Simulation summary

- antipolar Pbca phase of HfO2 with 12.5% of the cations replaced by Al, another 6.25% by Ce and 3.12% of the O atoms removed for charge compensation, zero stress, one Hf26Al4Ce2O62 special quasirandom structure (SQS): DFT-LDA (remark: not checked against measurements) min(apc, bpc, cpc) 4.962 angstrom, intermediate pseudocubic lattice constant 4.995 angstrom, largest of the three pseudocubic cell lengths 5.100 angstrom
- yttrium-doped Hf0.5Zr0.5O2, antipolar orthorhombic phase (Pbca), 6.25% of cation sites doped, 1.56% of oxygen sites vacant as compensation, coherent with the (001) plane of the polar phase at 0% biaxial strain, in its own most stable orientation, one SQS supercell (Hf15Zr15Y2O63): r²SCAN+rVV10 (remark: not checked against measurements) min(apc, bpc, cpc) 5.055 angstrom, intermediate pseudocubic lattice constant 5.081 angstrom, largest of the three pseudocubic cell lengths 5.262 angstrom
- monoclinic (P21/c) HfO2 with Al on 12.5% of the cation sites and compensating vacancies on 3.12% of the O sites, clamped to the polar phase's (001) plane at 0% biaxial strain, in its own lowest orientation, one quasi-random Hf28Al4O62 cell: DFT (r2SCAN) (remark: not checked against measurements) min(apc, bpc, cpc) 4.982 angstrom, intermediate pseudocubic lattice constant 5.195 angstrom, largest of the three pseudocubic cell lengths 5.278 angstrom
- tetragonal (P42/nmc) ZrO2 with Y on 12.5% of the cation sites and Mo on 6.25% of the cation sites, stress-free, one quasi-random Zr26Y4Mo2O64 cell: DFT (PBEsol) (remark: not checked against measurements) min(apc, bpc, cpc) 5.100 angstrom, intermediate pseudocubic lattice constant 5.120 angstrom, largest of the three pseudocubic cell lengths 5.191 angstrom
- ZrO2 in the monoclinic P21/c phase, coherent with the (011) plane of the polar phase at -1% biaxial strain, in its own most stable orientation: DFT (r2SCAN) (remark: not checked against measurements) min(apc, bpc, cpc) 5.145 angstrom, intermediate pseudocubic lattice constant 5.233 angstrom, largest of the three pseudocubic cell lengths 5.425 angstrom
- Hf0.75Zr0.25O2:Sc (6.25 cat%) in the monoclinic P21/c phase with compensating V_O on 1.56% of sites, zero stress, one Hf23Zr7Sc2O63 special quasirandom structure (SQS): DFT (r2SCAN) (remark: not checked against measurements) min(apc, bpc, cpc) 5.130 angstrom, intermediate pseudocubic lattice constant 5.183 angstrom, largest of the three pseudocubic cell lengths 5.301 angstrom
- tetragonal (P42/nmc) Hf0.5Zr0.5O2 with La on 6.25% of the cation sites and compensating vacancies on 1.56% of the O sites, clamped to the polar phase's (001) plane at -2% biaxial strain, in its own lowest orientation, one quasi-random Hf15Zr15La2O63 cell: DFT-LDA (remark: not checked against measurements) min(apc, bpc, cpc) 4.922 angstrom, intermediate pseudocubic lattice constant 5.101 angstrom, largest of the three pseudocubic cell lengths 5.121 angstrom
- P21/c monoclinic phase of Hf0.5Zr0.5O2 with Y dopants on 12.5% of cation sites and Nb co-dopants on 12.5%, zero stress, one Hf12Zr12Y4Nb4O64 special quasirandom structure (SQS): hybrid DFT (HSE06) (remark: not checked against measurements) min(apc, bpc, cpc) 5.153 angstrom, intermediate pseudocubic lattice constant 5.197 angstrom, largest of the three pseudocubic cell lengths 5.336 angstrom
- Lu-doped, O-deficient tetragonal ZrO2 (P42/nmc) with Lu on 6.25% of cation sites and compensating vacancies on 1.56% of O sites, coherent with the (111) plane of the polar phase at -2% biaxial strain, in its own most stable orientation, one SQS supercell (Zr30Lu2O63): DFT (PBEsol) (remark: not checked against measurements) min(apc, bpc, cpc) 5.062 angstrom, intermediate pseudocubic lattice constant 5.070 angstrom, largest of the three pseudocubic cell lengths 5.171 angstrom
- polar orthorhombic (Pca21) HfO2 with Ti on 6.25% of the cation sites, clamped to the polar phase's (001) plane at -2% biaxial strain, in its own lowest orientation, one quasi-random Hf30Ti2O64 cell: DFT-LDA (remark: not checked against measurements) min(apc, bpc, cpc) 4.859 angstrom, intermediate pseudocubic lattice constant 5.067 angstrom, largest of the three pseudocubic cell lengths 5.185 angstrom
- HfO2:Al (12.5 cat%) in the monoclinic P21/c phase with compensating V_O on 3.12% of sites, zero stress, one Hf28Al4O62 special quasirandom structure (SQS): hybrid DFT (HSE06) (remark: not checked against measurements) min(apc, bpc, cpc) 5.064 angstrom, intermediate pseudocubic lattice constant 5.132 angstrom, largest of the three pseudocubic cell lengths 5.259 angstrom
- nickel-doped ZrO2, antipolar orthorhombic phase (Pbca), 9.38% of cation sites doped, 4.69% of oxygen sites vacant as compensation, zero stress, one Zr29Ni3O61 special quasirandom structure (SQS): r²SCAN+rVV10 (remark: not checked against measurements) min(apc, bpc, cpc) 5.052 angstrom, intermediate pseudocubic lattice constant 5.119 angstrom, largest of the three pseudocubic cell lengths 5.189 angstrom
- Sc-doped, O-deficient tetragonal HfO2 (P42/nmc) with Sc on 6.25% of cation sites and compensating vacancies on 1.56% of O sites, zero stress, one Hf30Sc2O63 special quasirandom structure (SQS): DFT (r2SCAN) (remark: not checked against measurements; the tetragonal cell is distorted, and is tetragonal only on average) min(apc, bpc, cpc) 5.064 angstrom, intermediate pseudocubic lattice constant 5.093 angstrom, largest of the three pseudocubic cell lengths 5.183 angstrom
- P42/nmc tetragonal ZrO2 containing 6.25% tellurium on the metal sites, zero stress, one Zr30Te2O64 special quasirandom structure (SQS): r²SCAN+rVV10 (remark: not checked against measurements) min(apc, bpc, cpc) 5.104 angstrom, intermediate pseudocubic lattice constant 5.107 angstrom, largest of the three pseudocubic cell lengths 5.229 angstrom
- tetragonal (P42/nmc) Hf0.5Zr0.5O2 with Ge on 6.25% of the cation sites, clamped to the polar phase's (001) plane at 0% biaxial strain, in its own lowest orientation, one quasi-random Hf15Zr15Ge2O64 cell: r²SCAN+rVV10 (remark: not checked against measurements; the tetragonal cell is distorted, and is tetragonal only on average) min(apc, bpc, cpc) 5.018 angstrom, intermediate pseudocubic lattice constant 5.062 angstrom, largest of the three pseudocubic cell lengths 5.278 angstrom
- non-polar orthorhombic (Pbcn) HfO2 with Lu on 6.25% of the cation sites and compensating vacancies on 1.56% of the O sites, stress-free, one quasi-random Hf30Lu2O63 cell: r²SCAN+rVV10 (remark: not checked against measurements) min(apc, bpc, cpc) 4.955 angstrom, intermediate pseudocubic lattice constant 5.192 angstrom, largest of the three pseudocubic cell lengths 5.640 angstrom
- P21/c monoclinic phase of Hf0.5Zr0.5O2 with Sc dopants on 6.25% of cation sites and Ta co-dopants on 6.25%, zero stress, one Hf14Zr14Sc2Ta2O64 special quasirandom structure (SQS): DFT (r2SCAN) (remark: not checked against measurements) min(apc, bpc, cpc) 5.121 angstrom, intermediate pseudocubic lattice constant 5.189 angstrom, largest of the three pseudocubic cell lengths 5.300 angstrom
- La,Nb co-doped antipolar orthorhombic Pbca ZrO2 with 3.12% La and 3.12% Nb on the cation sites, zero stress, one Zr30LaNbO64 special quasirandom structure (SQS): DFT-LDA (remark: not checked against measurements) min(apc, bpc, cpc) 5.003 angstrom, intermediate pseudocubic lattice constant 5.044 angstrom, largest of the three pseudocubic cell lengths 5.219 angstrom
- tetragonal (P42/nmc) HfO2 doped with Al on 6.25% of the cation sites, with compensating vacancies on 1.56% and uncompensated vacancies on 3.12% of the O sites, zero stress, one Hf30Al2O61 special quasirandom structure (SQS): r²SCAN+rVV10 (remark: not checked against measurements; the tetragonal cell is distorted, and is tetragonal only on average) min(apc, bpc, cpc) 5.036 angstrom, intermediate pseudocubic lattice constant 5.039 angstrom, largest of the three pseudocubic cell lengths 5.144 angstrom
- antipolar orthorhombic (Pbca) Hf0.5Zr0.5O2 with Er on 6.25% of the cation sites and compensating vacancies on 1.56% of the O sites, stress-free, one quasi-random Hf15Zr15Er2O63 cell: r²SCAN+rVV10 (remark: not checked against measurements) min(apc, bpc, cpc) 5.027 angstrom, intermediate pseudocubic lattice constant 5.092 angstrom, largest of the three pseudocubic cell lengths 5.251 angstrom
- tetragonal (P42/nmc) HfO2 with Sc on 6.25% of the cation sites and compensating vacancies on 1.56% of the O sites, clamped to the polar phase's (111) plane at -3% biaxial strain, in its own lowest orientation, one quasi-random Hf30Sc2O63 cell: r²SCAN+rVV10 (remark: not checked against measurements; the tetragonal cell is distorted, and is tetragonal only on average) min(apc, bpc, cpc) 5.100 angstrom, intermediate pseudocubic lattice constant 5.102 angstrom, largest of the three pseudocubic cell lengths 5.237 angstrom
- t-Hf0.5Zr0.5O2 (space group P42/nmc) with 6.25% Ge on cation sites and 3.12% uncompensated V_O per O site, zero stress, one Hf15Zr15Ge2O62 special quasirandom structure (SQS): DFT-LDA (remark: not checked against measurements) min(apc, bpc, cpc) 5.022 angstrom, intermediate pseudocubic lattice constant 5.023 angstrom, largest of the three pseudocubic cell lengths 5.102 angstrom
- tetragonal (P42/nmc) HfO2 with Nd on 6.25% of the cation sites and compensating vacancies on 1.56% of the O sites, clamped to the polar phase's (111) plane at 0% biaxial strain, in its own lowest orientation, one quasi-random Hf30Nd2O63 cell: r²SCAN+rVV10 (remark: not checked against measurements; the tetragonal cell is distorted, and is tetragonal only on average) min(apc, bpc, cpc) 5.101 angstrom, intermediate pseudocubic lattice constant 5.107 angstrom, largest of the three pseudocubic cell lengths 5.158 angstrom
- Al-doped, O-deficient tetragonal ZrO2 (P42/nmc) with Al on 6.25% of cation sites and compensating vacancies on 1.56% of O sites, coherent with the (001) plane of the polar phase at -2% biaxial strain, in its own most stable orientation, one SQS supercell (Zr30Al2O63): DFT-LDA (remark: not checked against measurements) min(apc, bpc, cpc) 4.900 angstrom, intermediate pseudocubic lattice constant 5.056 angstrom, largest of the three pseudocubic cell lengths 5.086 angstrom
- ZrO2 with the monoclinic P21/c structure and 6.25% cationic substitution by Si, zero stress, one Zr30Si2O64 special quasirandom structure (SQS): r²SCAN+rVV10 (remark: not checked against measurements) min(apc, bpc, cpc) 5.140 angstrom, intermediate pseudocubic lattice constant 5.173 angstrom, largest of the three pseudocubic cell lengths 5.364 angstrom
- antipolar o-ZrO2 (Pbca) with Ce substituted at 6.25% of the cation sites, coherent with the (001) plane of the polar phase at -2% biaxial strain, in its own most stable orientation, one SQS supercell (Zr30Ce2O64): DFT-LDA (remark: not checked against measurements) min(apc, bpc, cpc) 4.942 angstrom, intermediate pseudocubic lattice constant 5.124 angstrom, largest of the three pseudocubic cell lengths 5.235 angstrom
- P21/c monoclinic phase of ZrO2 with Sc dopants on 6.25% of cation sites and V co-dopants on 6.25%, zero stress, one Zr28Sc2V2O64 special quasirandom structure (SQS): DFT (r2SCAN) (remark: not checked against measurements) min(apc, bpc, cpc) 5.126 angstrom, intermediate pseudocubic lattice constant 5.180 angstrom, largest of the three pseudocubic cell lengths 5.358 angstrom
- In-doped, O-deficient tetragonal ZrO2 (P42/nmc) with In on 6.25% of cation sites and compensating vacancies on 1.56% of O sites, coherent with the (111) plane of the polar phase at 0% biaxial strain, in its own most stable orientation, one SQS supercell (Zr30In2O63): DFT-LDA (remark: not checked against measurements) min(apc, bpc, cpc) 5.040 angstrom, intermediate pseudocubic lattice constant 5.045 angstrom, largest of the three pseudocubic cell lengths 5.130 angstrom
- HfO2:Sm (6.25 cat%) in the monoclinic P21/c phase with compensating V_O on 1.56% of sites, zero stress, one Hf30Sm2O63 special quasirandom structure (SQS): DFT-LDA (remark: not checked against measurements) min(apc, bpc, cpc) 5.095 angstrom, intermediate pseudocubic lattice constant 5.154 angstrom, largest of the three pseudocubic cell lengths 5.252 angstrom
- HfO2:Y (6.25 cat%) in the monoclinic P21/c phase with compensating V_O on 1.56% of sites, coherent with the (001) plane of the polar phase at -3% biaxial strain, in its own most stable orientation, one SQS supercell (Hf30Y2O63): r²SCAN+rVV10 (remark: not checked against measurements) min(apc, bpc, cpc) 4.883 angstrom, intermediate pseudocubic lattice constant 5.087 angstrom, largest of the three pseudocubic cell lengths 5.391 angstrom
- HfO2 with the monoclinic P21/c structure and 12.5% cationic substitution by Ce, zero stress, one Hf28Ce4O64 special quasirandom structure (SQS): DFT-LDA min(apc, bpc, cpc) 5.116 angstrom, intermediate pseudocubic lattice constant 5.179 angstrom, largest of the three pseudocubic cell lengths 5.265 angstrom
- Pca2₁ Hf0.5Zr0.5O2 with 6.25% Gd on cation sites, compensated by vacancies on 1.56% of O sites, coherent with the (001) plane of the polar phase at +1% biaxial strain, in its own most stable orientation, one SQS supercell (Hf15Zr15Gd2O63): r²SCAN+rVV10 (remark: not checked against measurements) min(apc, bpc, cpc) 5.034 angstrom, intermediate pseudocubic lattice constant 5.108 angstrom, largest of the three pseudocubic cell lengths 5.321 angstrom